1. alpha-quartz SiO2 in P3_221, #154, Al-S pair (Al_Si–S_O), charge +1, C1 symmetry: HSE06 at r2SCAN's lattice (remark: the structure may be metastable in r2SCAN) average Al–O bond length over 2 bonds to the defect Al 1.682 Å